Simulation summary

Crystal; Method; Remark; Result
CuPN2(101) (I-42d) with a B4C(010) (Cm) overlayer; r2SCAN+rVV10; -; "work per unit area to separate the interface into two free surfaces 3.66 J/m²; shortest interatomic distance across the interface 1.43 Å; interface dipole potential -0.249 eV"
I41/amd TiO2(101) on I-42m Cu2ZnGeS4(110), fit 2; r2SCAN+rVV10; -; "work per unit area to separate the interface into two free surfaces 0.562 J/m²; shortest interatomic distance across the interface 1.92 Å; interface dipole potential -0.0164 eV"
InPS4(100) (I-4) with a LiRhO2(10-14) (R-3m) overlayer; r2SCAN+rVV10; -; "work per unit area to separate the interface into two free surfaces 0.754 J/m²; shortest interatomic distance across the interface 2.24 Å; interface dipole potential -1.72 eV"
MgO(100) (Fm-3m) with a CdS(10-10) (P6_3mc) overlayer; r2SCAN+rVV10; -; "work per unit area to separate the interface into two free surfaces 0.425 J/m²; shortest interatomic distance across the interface 2.36 Å; interface dipole potential 1.09 eV"
Fm-3m CsF(110) on R3m InGaZnO4(11-20); r2SCAN+rVV10; -; "work per unit area to separate the interface into two free surfaces 0.649 J/m²; shortest interatomic distance across the interface 1.87 Å; interface dipole potential -1.73 eV"
Ti(0001) on Ti2N(101) (anti-rutile structure); r2SCAN+rVV10; -; "reversible work per unit area to separate the interface into two free surfaces 4.03 J/m²; work of adhesion (limited to the metal's work of cohesion) 4.03 J/m²; Young's contact angle 47.4 deg; separation between the metal and substrate slabs 1.65 Å"
V(110) on BeO(11−20) (wurtzite structure); r2SCAN+rVV10; this method failed a lab check: a work of adhesion's change between two substrates; "reversible work per unit area to separate the interface into two free surfaces 1.30 J/m²; work of adhesion (limited to the metal's work of cohesion) 1.30 J/m²; Young's contact angle 124 deg"
YOF(0001) (R-3m) with a KMgF3(100) (Pm-3m) overlayer; r2SCAN+rVV10; -; "work per unit area to separate the interface into two free surfaces 0.428 J/m²; shortest interatomic distance across the interface 2.00 Å; interface dipole potential -0.303 eV"
ZrGeO4(001) (I4_1/a) with a MgO(100) (Fm-3m) overlayer; r2SCAN+rVV10; -; "work per unit area to separate the interface into two free surfaces 0.981 J/m²; shortest interatomic distance across the interface 1.91 Å; interface dipole potential -1.59 eV"
BiO2(100) (C2/c) with a ZnO(11-20) (P6_3mc) overlayer; r2SCAN+rVV10; -; "work per unit area to separate the interface into two free surfaces 1.00 J/m²; shortest interatomic distance across the interface 2.06 Å; interface dipole potential 1.48 eV"
BiOCl(001) (P4/nmm) with a Cu(100) (Fm-3m) overlayer; r2SCAN+rVV10; this method failed a lab check: work of separation; work per unit area to separate the interface into two free surfaces 0.489 J/m²
SnO2(100) (P4_2/mnm) with a MgCl2(0001) (P-3m1) overlayer; r2SCAN+rVV10; -; "work per unit area to separate the interface into two free surfaces 0.227 J/m²; shortest interatomic distance across the interface 3.13 Å; interface dipole potential -0.307 eV"
MgO2H2(0001) (P-3m1) with a Co(0001) (P6_3/mmc) overlayer; r2SCAN+rVV10; this method failed a lab check: work of separation; work per unit area to separate the interface into two free surfaces 0.425 J/m²
InF3(01-12) (R-3c) with a HfGe2(001) (Cmcm) overlayer; r2SCAN+rVV10; this method failed a lab check: work of separation; work per unit area to separate the interface into two free surfaces 1.17 J/m²
Fm-3m NaF(100) on I4/mmm OsAl2(001); r2SCAN+rVV10; -; "work per unit area to separate the interface into two free surfaces 1.01 J/m²; shortest interatomic distance across the interface 2.13 Å; interface dipole potential -4.11 eV"
Li2AgSb(110) (F-43m) with a Li2Te(110) (Fm-3m) overlayer; r2SCAN+rVV10; -; "work per unit area to separate the interface into two free surfaces 0.944 J/m²; shortest interatomic distance across the interface 2.80 Å; interface dipole potential -0.796 eV"
CdCl2(0001) (R-3m) with a Si3N4(0001) (P6_3/m) overlayer; r2SCAN+rVV10; -; "work per unit area to separate the interface into two free surfaces 0.278 J/m²; shortest interatomic distance across the interface 2.95 Å; interface dipole potential 0.752 eV"
Sr2NI(0001) (R-3m) with a CaS(100) (Fm-3m) overlayer; r2SCAN+rVV10; -; "work per unit area to separate the interface into two free surfaces 0.205 J/m²; shortest interatomic distance across the interface 3.33 Å; interface dipole potential 0.217 eV"
ScAuSn(100) (F-43m) with a NaI(100) (Fm-3m) overlayer; r2SCAN+rVV10; -; "work per unit area to separate the interface into two free surfaces 0.715 J/m²; shortest interatomic distance across the interface 3.09 Å; interface dipole potential -1.46 eV"
Cu3Sn(001) (Pmmn) with a NbN(10-11) (P-6m2) overlayer; r2SCAN+rVV10; -; "work per unit area to separate the interface into two free surfaces 2.80 J/m²; shortest interatomic distance across the interface 2.14 Å; contact potential -0.989 eV"
BaO2(110) (I4/mmm) with a CdSe(10-10) (P6_3mc) overlayer; r2SCAN+rVV10; -; "work per unit area to separate the interface into two free surfaces 0.483 J/m²; shortest interatomic distance across the interface 2.26 Å; interface dipole potential 1.86 eV"
ZrOS(100) (P2_13) with a CaSe(100) (Fm-3m) overlayer; r2SCAN+rVV10; -; "work per unit area to separate the interface into two free surfaces 1.26 J/m²; shortest interatomic distance across the interface 2.40 Å; interface dipole potential 0.179 eV"
Y2O3(110) (Ia-3) with a NaBr(100) (Fm-3m) overlayer; r2SCAN+rVV10; -; "work per unit area to separate the interface into two free surfaces 0.580 J/m²; shortest interatomic distance across the interface 2.25 Å; interface dipole potential 0.713 eV"
TeO2(101) (P4_12_12) with an AlN(10-10) (P6_3mc) overlayer; r2SCAN+rVV10; -; "work per unit area to separate the interface into two free surfaces 2.24 J/m²; shortest interatomic distance across the interface 1.74 Å; interface dipole potential 0.0580 eV"
Cu2ZnSiTe4(001) (I-42m) with a Nb(110) (Im-3m) overlayer; r2SCAN+rVV10; this method failed a lab check: work of separation; work per unit area to separate the interface into two free surfaces 2.21 J/m²
AlN(11-20) (P6_3mc) with a CoSi2(110) (Fm-3m) overlayer; r2SCAN+rVV10; this method failed a lab check: work of separation; work per unit area to separate the interface into two free surfaces 2.38 J/m²
Ni3S2(10-11) (R32) with a Ni3P(110) (I-4) overlayer; r2SCAN+rVV10; -; "work per unit area to separate the interface into two free surfaces 1.91 J/m²; shortest interatomic distance across the interface 2.13 Å; contact potential 0.187 eV"
P-6m2 WC(10-11) on Fddd TiSi2(111); r2SCAN+rVV10; -; "work per unit area to separate the interface into two free surfaces 3.78 J/m²; shortest interatomic distance across the interface 1.94 Å; contact potential -0.377 eV"
Fm-3m NaBr(100) on F-43m AlSb(110); r2SCAN+rVV10; -; "work per unit area to separate the interface into two free surfaces 0.289 J/m²; shortest interatomic distance across the interface 2.58 Å; interface dipole potential -1.37 eV"
Fm-3m Pb(110) on P63mc AlN(11-20); r2SCAN+rVV10; this method failed a lab check: work of separation; work per unit area to separate the interface into two free surfaces 0.628 J/m²
BeSe(110) (F-43m) with a Ge2Sb2Te5(0001) (P-3m1) overlayer; r2SCAN+rVV10; -; "work per unit area to separate the interface into two free surfaces 0.243 J/m²; shortest interatomic distance across the interface 3.75 Å; interface dipole potential -0.0525 eV"
FeSe2(001) (Pnnm) with a ScPtSb(110) (F-43m) overlayer; r2SCAN+rVV10; -; "work per unit area to separate the interface into two free surfaces 1.46 J/m²; shortest interatomic distance across the interface 2.52 Å; interface dipole potential -0.712 eV"